| Crystal | Space group | System | Functional | Result |
|---|---|---|---|---|
| GaInS₂Se | No. 36 | uniaxial [010] strain of -2.25% | r2SCAN+D3(BJ) | lattice parameter along the a axis 3.862 Å; b-axis lattice constant 19.09 Å; length of lattice vector c 6.222 Å; ρ_calc 4.743 g/cm³; average nearest-neighbor distance ⟨d_NN⟩ 2.352 Å; smallest first-neighbour distance of sulfur 2.230 Å |
| K₂PCl₅ | No. 107 | - | DD-RSH-CAM | computed electronic band gap 5.5 eV |